Calculations on GaNbO₄(010) surface (Pnc2, no. 30) (7.0 Å slab) with optPBE-vdW (remark: doubtful: it includes the strain energy of another functional's geometry) yield a surface energy per unit area of 1.82 J/m^2.
With PBEsol+D3(BJ), we obtain for the (110) surface of CsH2N (P21/m) (9.6 Å film) (remark: doubtful: it includes the strain energy of another functional's geometry) a surface energy per unit area of 0.16 J/m^2.
With r2SCAN, we obtain for HoPd₂Si₂(100) surface (I4/mmm, no. 139) (4.1 Å slab) (remark: doubtful: the cell isn't fully relaxed) a surface energy per unit area of 1.56 J/m^2.
With HSE06, we obtain for Mn₄CuAl₅(110) surface (P4/mmm, no. 123) (7.8 Å slab) (remark: doubtful: it includes the strain energy of another functional's geometry) a surface energy per unit area of 1.35 J/m^2.
With PET-MAD-S 1.6 (machine-learned potential), we obtain for RuIr₃(111) surface (Pm-3m, no. 221) (6.6 Å slab) a surface energy per unit area of 2.55 J/m^2.
Calculations on CsClF₂(010) surface (Pnnm, no. 58) (7.6 Å slab) with SCAN+rVV10 (remark: doubtful: it includes the strain energy of another functional's geometry) yield a surface energy per unit area of 0.13 J/m^2.
With PET-OMat-S (machine-learned potential), we obtain for CaCo₂Sn₂(100) surface (I4/mmm, no. 139) (6.3 Å slab) a surface energy per unit area of 1.04 J/m^2.
With LDA, we obtain for Ag₃Cu₂(10-11) surface (R-3m, no. 166) (12.0 Å slab) (remark: doubtful: it includes the strain energy of another functional's geometry) a surface energy per unit area of 1.46 J/m^2.